Simulation summary

GaAlSb2 (space group R3m) by PBE (remark: doubtful) → hole effective mass (harmonic mean over directions) 0.089 m_e